Calculated properties

Task: estimate the rev-vdW-DF2//r2SCAN+rVV10 result for the reaction Cu* + NbCl5(g) → [1 Nb in Cu's place, with 4 Cl adsorbed]* + CuCl(g) at a top Cu atom (originally bonded to 1 O) on clean Cu2O(111) slab (1.24 nm² surface cell) (remark: not checked against measurements; a state may be metastable; another spin state is close in energy; its electronic state is in doubt).
Answer: ΔE_rxn of the conversion -2.19 eV

Q: What does RPBE//r2SCAN+rVV10 give for the reaction Ti* + 2 In(CH3)3(g) → [2 In in Ti's place, with 2 CH3 adsorbed]* + Ti(CH3)4(g) at a top Ti atom (originally bonded to 5 O) on clean rutile TiO2(110) surface (1.15 nm² surface cell) (remark: not checked against measurements; a state may be metastable; sensitive to the slab's thickness; the new atom lies far from the old one's site)?
A: The ΔE_rxn of the conversion is 2.78 eV.

Q: What does RPBE//r2SCAN+rVV10 give for the reaction Al* + SnCl4(g) → [1 Sn in Al's place, with 1 Cl adsorbed]* + AlCl3(g) at a top Al atom (originally bonded to 3 O) on unmodified α-Al2O3(0001) surface (1.37 nm² surface cell) (remark: not checked against measurements)?
A: The ΔE_rxn of the conversion is 0.79 eV.